Calculated properties

formula; space group; method; color coordinate L*; CIELAB a*; CIELAB b*; chroma C*
Y3Rh9Ga3Si2; P-62m; r2SCAN; 78; -1; 6; 6